Simulation summary

Compound	Space group	Functional	Result
ordered Ba0.5Sr0.5ZrO3	Cmmm, #65	DFT-r2SCAN	r2SCAN band gap without spin-orbit coupling 3.74 eV
Al1 B1 Ta4	P4/mcc, #124	DFT-r2SCAN	average atomic basin volume of tantalum from Bader analysis 16.6 Å³; average atomic basin volume of aluminum from Bader analysis 13.1 Å³; average atomic basin volume of boron from Bader analysis 11.3 Å³
lithium hexafluoroplumbate	P-31m, #162	DFT-r2SCAN	electron eff. mass (ab plane) 0.96 m0; electron effective mass m_e* along the c direction 0.89 m0
La2MgAu3Al4	P-4m2	DFT-r2SCAN	450 nm reflectance 51 %; 550 nm reflectance 50 %; 633 nm reflectance 48 %; 650 nm reflectance 48 %
S2 Te1 Zr1	P21/m, #11	r2SCAN+rVV10	calculated lowest direct energy gap with spin–orbit effects 0.47 eV
CaCu5-type NdPt5	-	DFT-r2SCAN	ratio of absorption cross-section to particle volume for a small sphere suspended in water at wavelengths of 400 to 700 nm 14 μm²/μm³; ratio of absorption cross-section to particle volume for a small sphere suspended in water at wavelengths of 700 to 1350 nm 4.0 μm²/μm³
Br6 Cs1 Li1 Pu1	P-31c, #163	DFT-HSE06	calculated band gap E_g 2.21 eV
ScHf3Pt2	Pmc21	DFT-r2SCAN	total DOS at the Fermi energy calculated with SOC 0.51 per eV per atom; cohesive energy per atom with spin-orbit coupling (SOC) 6.33 eV per atom
Ra2Cr2OSe2F2	I4/mmm	DFT-r2SCAN	heat of formation -2.40 eV per atom
CeBeSc2N4	Cmcm	DFT-r2SCAN	m_h* (∥ c) 0.26 m0; hole effective mass along the b axis 0.80 m0; hole mass along the a-axis 0.90 m0
manganese orthotitanate	P4322, #95	r2SCAN+U	linear pressure coefficient of E_g -20.0 meV/GPa; calculated band gap volume deformation potential 3.11 eV; calculated direct band gap deformation potential ∂E_g,dir/∂ln V 3.60 eV; d ln M/d ln V 0.13; bulk modulus B 156 GPa
In1 Sn2 Zn1	P4/mmm, #123	DFT-r2SCAN	plasma frequency 9.28 eV; Fermi velocity v_F (rms) 13.2 ×10⁵ m/s; λ × ρ_0 7.96 ×10⁻¹⁶ Ω m²; minimum plasma energy ħω_p 8.21 eV; highest plasma frequency ω_p in any direction 9.77 eV; product of bulk resistivity and mean free path (ρ_0λ) along the optimal axis 7.26 ×10⁻¹⁶ Ω m²